GaAs, arsenic-site nitrogen complexed with a gallium monovacancy (N_As–V_Ga), charge -1, spin 1, about Cs symmetry, nucleus: As with 3 Ga at 2.44 to 2.47 Å, 3.61 Å from the atom with the most spin
functional: HSE06
remark: the isotropic part lacks core polarization; in a test radical the isotropic part was over 25% off the all-electron value
isotropic part of the ⁷⁵As hyperfine interaction: 271 MHz
axial hyperfine interaction parameter b for ⁷⁵As (where A∥ = a + 2b): 45.6 MHz